formula & space group & case & theory & remark & result \\
\hline
Cl-passivated Si(001)-(2×1) with one C atom immediately below the reaction site & - & reaction H2(g) + Cl* → H* + HCl(g) (exchange with a surface group; the two bonds swap partners) at a surface Si atom, 2.36 nm² surface cell & transition-state theory on rev-vdW-DF2//r²SCAN+rVV10 & not checked against measurements & log10 of the rate of crossing the barrier in s⁻¹ (from the gas at 1 Torr, per free site, 400 °C) -10.0; log10 of the rate of crossing the barrier in s⁻¹ (from the gas at 1 Torr, per free site, 600 °C) -6.8; log10 of the rate of crossing the barrier in s⁻¹ (from the gas at 1 Torr, per free site, 800 °C) -4.7; log10 of the rate of crossing the barrier in s⁻¹ (from the gas at 1 Torr, per free site, 1000 °C) -3.3 \\
gamma-ZrNiH3 & - & relaxed using the r2SCAN functional, a the shortest axis and b the longest & LAK + Boltzmann transport with a constant mean free path & the same calculation in r2SCAN missed its lab check & apparent carrier density from the size of the mean Hall coefficient at 295 K 6.83 ×10²² cm⁻³; Hall mobility at 295 K per nm of mean free path 0.640 cm²/(V s) \\
Si-Cl cleavage in Si(SiH3)3-Cl by F⁻ (halogen-etched Si cluster model, aqueous) & - & 1 further explicit water, etchant at 1 mol/L, associative path & DLPNO-CCSD(T)/CBS//B3LYP-D4 plus ωB97M-V/SMD solvation & this method missed its lab check; rough, as its top isn't a saddle; with so few waters the separated reactants lie too high, so the etchant seems too reactive & Gibbs energy barrier at 25 °C (largest rise from the reactants or any minimum reached first) 38.0 kJ/mol; log10 of the Eyring rate per bond in s⁻¹ (25 °C, 1 mol/L of etchant) 6.1 \\
amorphous 1:1:2 indium-gallium-zinc oxide & - & In atom (with a share of the trapped electrons; neighbours O at 2.14, 2.20, 2.31 and 2.34 Å; nearest metal Zn at 2.75 Å; 1.69 Å from the defect) at an O vacancy holding one H (charge -1; as H on metal; the missing O was bonded to 2 In and 2 Zn; nearest metals In at 1.7 Å, Zn at 1.9 Å, Zn at 2.0 Å, Zn at 2.6 Å and Zn at 3.3 Å) & DFT (r2SCAN) & such values missed their lab check, which had only other elements; a learned potential made the glass; it may ionize in a larger cell; metals trap two of the electrons, and in HSE06 such forms are almost never as stable as charge +1; includes a lasting rearrangement of the glass; the sign means little, as η is near 1 & quadrupole coupling C_Q of ¹¹⁵In 149 MHz; field-gradient asymmetry η 0.99 \\
w-Al0.75Sc0.25N with 2.08% As on the anion sublattice & - & relaxed lattice parameters and positions (zero stress), one Al36Sc12N47As SQS, no configurational averaging & r²SCAN+rVV10 & - & static permittivity perpendicular to c (at fixed strain) 9.30; static permittivity along c (at fixed strain) 12.43 \\
ZnInGaO4 & R3m & vacancy on O's site, ordered model, (1 Ga + 3 In)-coordinated O site, charge +2, no free-carrier scattering, 1e20 defects/cm³ & PBEsol (partly with r²SCAN force constants) + T-matrix and Boltzmann transport & the same calculation in r2SCAN missed its lab check on dopants that give free carriers; the defect's scattering is probably a little low; the real, disordered material conducts heat much less well; a lower structure may have been missed; this charge state may not be the stable one & mean phonon-defect scattering rate (0.5 THz) 0.025 ns⁻¹; mean phonon-defect scattering rate (1 THz) 0.42 ns⁻¹; mean phonon-defect scattering rate (1.5 THz) 2.4 ns⁻¹; mean phonon-defect scattering rate (2 THz) 27 ns⁻¹; mean phonon-defect scattering rate (3 THz) 46 ns⁻¹; mean phonon-defect scattering rate (4 THz) 82 ns⁻¹ \\
an O vacancy in amorphous Ga-Zn oxide (Ga:Zn = 1:1) & - & 162-atom sample no. 7 & hybrid DFT (HSE06) & a learned potential made the glass; not checked against measurements; the RPA puts such levels lower in energy & transition level below conduction band (+2/0, between each charge's most stable site) 0.12 eV \\
HfO2 & No. 29 & Li interstitial defect (Li_i) & r²SCAN with HSE06 band edges & the carriers may be the host's own; a lower state may be missing; a further charge may be stable & only stable charge 1 e \\